Computed values

| Crystal | Space group | System | Theory | Remark | Smallest-magnitude principal value of the ¹⁷⁷Hf hyperfine tensor [MHz] | Intermediate-magnitude principal value of the ¹⁷⁷Hf hyperfine tensor [MHz] | Largest-magnitude principal value of the ¹⁷⁷Hf hyperfine tensor [MHz] |
|---|---|---|---|---|---|---|---|
| monoclinic hafnia | P2$_{1}$/c | Se incorporated on the O sublattice, charge -1, spin 1/2, on the O site with 3 Hf at a mean 2.08 Å, about C1 symmetry, nucleus: Hf with 7 O at 2.05 to 2.27 Å, 3.09 Å from the atom with the most spin | HSE06 hybrid DFT | hardly checked against measurements for such a metal; the orbital term is left out, and may be large; the isotropic part lacks core polarization | -10.2 | -25.6 | -30.7 |
| HfZrO4 | Pc | Sr on Hf's site next to Ta on Hf's site, polar orthorhombic phase, Hf and Zr in alternate (001) planes, charge -2, spin 1/2, about C1 symmetry, nucleus: Hf with 7 O at 2.03 to 2.26 Å, 3.75 Å from the atom with the most spin | HSE06 hybrid DFT | hardly checked against measurements for such a metal; the isotropic part lacks core polarization | 2.09 | 2.30 | 3.33 |